Computed values

Q: What does MACE-MPA-0 (machine-learned potential) give for trigonal K2SrO2 (P-3m1)?
A: The elastic constant C44 is 4.60 GPa and the Poisson's ratio (Hill average) is 0.221.

Q: What does PET-OMAD-S (machine-learned potential) give for CdHg2S2Se (R3m)?
A: The elastic constant C44 is 11.41 GPa, the Poisson's ratio (Hill average) is 0.386, the longitudinal speed of sound in a polycrystal is 3.255 km/s, the transverse speed of sound in a polycrystal is 1.403 km/s and the elastic Debye temperature is 158.9 K.

Q: What does PET-MAD-S 1.6+D3(BJ) (machine-learned potential) give for trigonal Fr3HI2 (P-3m1)?
A: The elastic constant C44 is 5.42 GPa, the Poisson's ratio (Hill average) is 0.262, the longitudinal speed of sound in a polycrystal is 1.625 km/s, the transverse speed of sound in a polycrystal is 0.924 km/s and the elastic Debye temperature is 83.56 K.

Task: estimate the PET-OMat-S (machine-learned potential) result for rhombohedral AgSbSe2 (R-3m).
Answer: elastic constant C44 19.50 GPa, Poisson's ratio (Hill average) 0.351, longitudinal speed of sound in a polycrystal 3.512 km/s, transverse speed of sound in a polycrystal 1.684 km/s and elastic Debye temperature 195.0 K
In experiments on AgSbSe2 (Fm-3m), the Debye temperature is 175 K.